DFT results

At the r2SCAN meta-GGA level, CdAlSbTe (R3m, No. 160) shows a bulk modulus B_0 of 47 GPa.
According to r²SCAN+U, CaCu3Sn4O12 (Im-3) has a bulk modulus B_0 of 202 GPa.
At the r²SCAN+rVV10 level, WC-type ZrSe shows a bulk modulus B_0 of 130 GPa.
According to r2SCAN meta-GGA, NbFeAl (Amm2, No. 38) has a bulk modulus B_0 of 160 GPa.
At the r²SCAN+rVV10 level, zinc-blende CdSe (F-43m) shows a bulk modulus B_0 of 54 GPa. Experiment gives CdSe (P63mc) a bulk modulus of 53 GPa.
At the r2SCAN meta-GGA level, SrNb₄O₆ (P4/mmm, No. 123) shows a bulk modulus B_0 of 207 GPa.
At the r2SCAN meta-GGA level, Ni₆AlGe (P4/mmm, No. 123) shows a bulk modulus B_0 of 209 GPa.
At the r2SCAN meta-GGA level, MgMnGe (P4/nmm, No. 129) shows a bulk modulus B_0 of 67 GPa.
At the r²SCAN+rVV10 level, CoC₄H₂O₄·3H₂O (P1̄, No. 2) shows a bulk modulus B_0 of 36 GPa.
According to r²SCAN+rVV10, Ba₃P₂Se₈ (P2₁/c, No. 14) has a bulk modulus B_0 of 33 GPa.
According to r2SCAN meta-GGA, V₈N (P4₂/mnm, No. 136) has a bulk modulus B_0 of 214 GPa.
At the r2SCAN meta-GGA level, B2 LaMg shows a bulk modulus B_0 of 34 GPa.